Computed values

We ran r2SCAN+rVV10 on wurtzite GaN with Zn on 8.33% of the cation sites and Si on 8.33% of the cation sites ((0001) film at 0% biaxial strain, one quasi-random Ga40Zn4Si4N48 cell) and found that its mass density ρ is 5.941 g/cm^3, its effective polar phonon frequency (⊥ c) is 551 cm⁻¹ and its effective polar-mode frequency along the c-axis is 528 cm⁻¹. We ran rev-vdW-DF2 on adsorbed SiI2 on Si-terminated Mo3Si(110) (remark: this method missed its lab check on binding energies; some starts fell apart, so it may be short-lived) and found that its G_ads (harmonic), 10 Pa, 200 °C is -1.63 eV, its G_ads (harmonic), 10 Pa, 300 °C is -1.36 eV and its G_ads (harmonic), 10 Pa, 400 °C is -1.10 eV. When the gas-phase reaction SiCl4(PH3) → SiCl4 + PH3 is calculated with ωB97M-V//PBE0-D3(BJ) (remark: not checked against measurements; a ligand is only loosely held), the BDE_298 is 3.1 kJ mol⁻¹, the reaction free energy at 298 K and 1 bar is -21 kJ mol⁻¹, the reaction free energy at 500 K and 1 bar is -42 kJ mol⁻¹ and the reaction free energy at 700 K and 1 bar is -63 kJ mol⁻¹. We ran r2SCAN-D4//ωB97X-D3(BJ) on gaseous MoCl3(OtBu) (name: (tert-butoxo)trichloromolybdenum) (remark: the singlet is spin-contaminated, so the true gap is probably about twice this) and found that its triplet-to-singlet electronic energy change is 0.39 eV. We ran harmonic transition-state theory on rev-vdW-DF2 on the reaction cyclo[CH(SiI2)CHCHCHCH]* → cyclo[CH(SiI)CHCHCHCH]* + I* on Si-terminated hexagonal MoSi2(10-11) (remark: this method missed its lab check on barriers; the surface itself rearranges; no saddle, as the path falls straight to the products) and found that its log10 of the rate constant of the forward reaction in s⁻¹ at 200 °C is 7.9, its log10 of the rate constant of the forward reaction in s⁻¹ at 300 °C is 8.5, its log10 of the rate constant of the forward reaction in s⁻¹ at 400 °C is 9.0 and its log10 of the reverse rate coefficient in s⁻¹ per surface site at 300 °C, for unit coverages of the reacting species is -1.1. When an N atom (in C8H25HfN4; bonded to H, 2 C and Hf) of reacted Hf(NMe2)4 (turned into C8H25HfN4 (with H from the slab, on O and Ti)) on hydroxylated anatase TiO2(001) surface (4.7 terminal OH/nm²) (at a coverage of 0.78/nm²) is calculated with r2SCAN+rVV10 (remark: the real surface's full reconstruction is left out; other products may be lower), the bonded N–H distance is 1.02 angstrom, the shortest N–C bond length is 1.47 angstrom, the largest bonded N–C distance is 1.48 angstrom, the bonded N–Hf distance is 2.50 angstrom and the z − z(top heavy atom of the adsorbate-free surface) is 1.9 angstrom. When a Zn atom (neighbours O at 1.98, 2.01, 2.08 and 2.14 Å; nearest metal Ga at 2.91 Å; 2.14 Å from the defect) at an O vacancy (charge +1; the missing O was bonded to 2 Ga and 1 Zn; nearest metals Ga at 1.8 Å, Zn at 2.1 Å, Ga at 2.6 Å, Zn at 3.2 Å and Ga at 3.5 Å) in amorphous Ga-Zn-O with Ga:Zn = 1:1 is calculated with DFT (r2SCAN) (remark: a learned potential made the glass; this form is never the stable one in HSE06), the integrated s spin density within the atom's PAW sphere is 0.012 electrons, the spin-up minus spin-down p occupancy of the atom's PAW sphere is 0.013 electrons and the d spin density integrated over the atom's PAW sphere is 0.010 electrons. We ran DFT (r2SCAN) on the (10-10) IDB* in GaN (space group P63mc) (spacing between periodic images d = 30 Å) (remark: not checked against measurements; a shift away from the gap comes only from the repetition) and found that its calculated decrease in band gap is 0.001 eV, its ΔE_v relative to the perfect crystal is 0.014 eV and its conduction-band-edge shift with respect to the defect-free crystal, ΔE_CBM is 0.013 eV. When Cu(P(CH3)3)(acac) adsorbed on Al-terminated θ-CuAl2(001) (acac: acetylacetonate) is calculated with RPBE//rev-vdW-DF2 (remark: the same calculation in rev-vdW-DF2 missed its lab check; a bond is so stretched that an adsorbate may be little more than its pieces), the adsorption energy E_ads (negative = bound) is -1.76 eV and the formation energy referenced to solid Cu and gas-phase CH4, H2O, PH3 and H2 is 6.35 eV. We ran LAK on r2SCAN geometries on β-Ga2O3 (C2/m) with Hf on 1.67% of the Ga sites (6.3×10²⁰ cm⁻³) (periodic array of neutral dopants, site beside 6 O, at the undoped r2SCAN lattice, no spin-orbit coupling) (remark: not checked against measurements) and found that its height of the Fermi level above the conduction band bottom in the undoped crystal with the same free-electron density and a uniform neutralising background is 0.820 eV. When O3-NiO2 is calculated with rev-vdW-DF2 (remark: not checked against measurements), the enthalpy of formation at 298 K from solid Ni and O2 gas at 1 bar (harmonic approximation) is -0.785 eV atom⁻¹. We ran DFT (r2SCAN) on DB_As (back bonds to two Ga) near the interface between Al2O3 and (001)-oriented GaAs with As termination (0.7 Å into the GaAs from interface 1, the upper As-terminated (001) face of GaAs against Al2O3, total charge 0, reaction: As• + H2 → As-H + H) (remark: one path at one site in one model; the released atom ends up bonded, not free; not checked against measurements) and found that its energy of the initial state with respect to the neutral dangling bond plus free H2 is 0.19 eV and its ΔE(∞), reactants and products each at infinite separation is 1.79 eV. When L21 AgAuZn2 (single-crystalline, specularity parameter p = 0, average over crystal orientations) is calculated with r2SCAN + SOC + a Boltzmann size-effect model (remark: not checked against measurements; its bulk resistivity comes from a calculation that missed its lab check), the film resistivity ρ at t = 5 nm, T = 295 K is 15.2 micro-ohm cm, the film resistivity ρ at t = 10 nm, T = 295 K is 11.3 micro-ohm cm, the film resistivity ρ at t = 20 nm, T = 295 K is 9.14 micro-ohm cm and the film resistivity ρ at t = 50 nm, T = 295 K is 7.86 micro-ohm cm. We ran one-shot HSE06 on r2SCAN+rVV10 orbitals and geometries on a vacuum-separated ZrO2 (111) slab containing 5 cation planes and constructed from the non-centrosymmetric orthorhombic structure (space group Pca2_1) (polar axis [001], adsorbed species: NH2⁻ (positive face) and H⁺ (negative face), 1 each per 46 Å²) (remark: not checked against measurements; sensitive to the arrangement of H) and found that its IE shift vs. bare film (from bulk E_v, avg. of both faces) is -0.95 eV. We ran hybrid DFT (HSE06) on intralayer C interstitial in free-standing monolayer 1T-HfS2 (remark: the same atoms are lower as another defect; not checked against measurements) and found that its binding energy of the free neutral atom to the sheet (positive if bound) is 3.50 eV. We ran binary-encounter-Bethe (BEB) theory on Hartree-Fock orbitals with an ωB97M-V threshold on gaseous Cr(acac)2 (name: bis(acetylacetonato)chromium) (remark: not checked against measurements; Hartree-Fock's electronic state may differ from DFT's) and found that its Maxwellian-averaged ionization rate coefficient at an electron temperature of 2 eV is 7.5e-16 m³/s, its Maxwellian-averaged ionization rate coefficient at an electron temperature of 3 eV is 5.3e-15 m³/s, its Maxwellian-averaged ionization rate coefficient at an electron temperature of 5 eV is 3.4e-14 m³/s and its Maxwellian-averaged ionization rate coefficient at an electron temperature of 10 eV is 1.9e-13 m³/s. When SiZr2 (space group I4/mcm) is calculated with PBEsol + defect scattering theory (remark: not checked against measurements), the residual resistivity per at.% excess Si in the dilute limit, with Si_Zr antisite defects is 28.5 micro-ohm cm. When an O atom (bonded to 1 In and 3 Zn; 2.95 Å from the defect) at an O vacancy holding one H (charge -1; as H on metal; the missing O was bonded to 4 Zn; nearest metals Zn at 1.3 Å, Zn at 1.7 Å, Zn at 1.7 Å, Zn at 2.8 Å and In at 3.3 Å) in amorphous In-Zn-O with In:Zn = 1:3 is calculated with DFT (r2SCAN) (remark: such values missed their lab check; a learned potential made the glass; it may ionize in a larger cell; metals trap two of the electrons, and in HSE06 such forms are almost never as stable as charge +1; includes a lasting rearrangement of the glass), the ¹⁷O C_Q is -1.40 MHz and the η (EFG) is 0.88. We ran harmonic transition-state theory on r2SCAN+rVV10//rev-vdW-DF2 on loss of one I atom from adsorbed SiH3I to the surface, forming SiH3* and I*, on Si-terminated CoSi2(111) (remark: the same calculation in rev-vdW-DF2 missed its lab check on barriers) and found that its log10 of the rate constant of the forward reaction in s⁻¹ at 200 °C is 6.5, its log10 of the rate constant of the forward reaction in s⁻¹ at 300 °C is 7.4, its log10 of the rate constant of the forward reaction in s⁻¹ at 400 °C is 8.1, its log10 of the reverse rate coefficient in s⁻¹ per surface site at 300 °C, for unit coverages of the reacting species is -5.0 and its log10 γ at 300 °C, γ = reaction probability per gas-surface collision is -5.0. We ran DFT (r2SCAN) on an O atom (bonded to 3 In and 1 Ga; 2.65 Å from the defect) at interstitial H (charge +1; as a hydroxyl; nearest metals In at 2.7 Å, In at 2.7 Å, Ga at 2.8 Å, In at 2.8 Å and In at 2.9 Å) in amorphous In-Ga-O with In:Ga = 1:1 (remark: such values missed their lab check; a learned potential made the glass; includes a lasting rearrangement of the glass) and found that its ¹⁷O C_Q is -2.13 MHz and its η (EFG) is 0.72. We ran BEEF-vdW on rev-vdW-DF2 geometries on an ordered monolayer of the thiol C4H10S (R-SH → RS* + H*, R = butyl, H* on a surface anion) on bare wurtzite ZnO(10-10) (surface density 3.98 molecules per nm², 2 in each cell) (remark: not checked against measurements) and found that its monolayer formation energy per molecule from the uncoated substrate and the vapor (negative values favorable) is -1.85 eV. We ran r2SCAN+rVV10 on a vacancy of P in free-standing monolayer phosphorene (remark: such values missed their lab check) and found that its (0/-) CTL above the VBM is 0.78 eV, its (0/-) CTL below the CBM is 0.26 eV and its vacuum-aligned ε(0/-1) is -4.42 eV. We ran rev-vdW-DF2 on an ordered monolayer of the phosphonic acid C8H19O3P (R-PO(OH)2 → RPO3H* + ½ H2, R = octyl) on bare W(110) surface (surface density 3.54 molecules per nm², 1 in each cell) (remark: not checked against measurements) and found that its monolayer formation energy per molecule from the uncoated substrate and the vapor (negative values favorable) is -3.26 eV, its areal reaction energy ΔE/A (uncoated surface and gas as reference, ΔE < 0 favorable) is -11.5 eV/nm² and its substrate work function before coating is 5.06 eV. When the reaction HfCp2Me2 → C12H15Hf* + H* (by C-H scission; HfCp2Me2 = bis(cyclopentadienyl)dimethylhafnium) on bare C54-phase TiSi2(001) (simulation cell cross-section 1.57 nm²) is calculated with RPBE//r2SCAN+rVV10 (remark: not checked against measurements; its electronic state is in doubt; other bonds change too; the slab has a lower form), the final-state energy with products adsorbed, relative to reactants at infinite separation is 1.36 eV.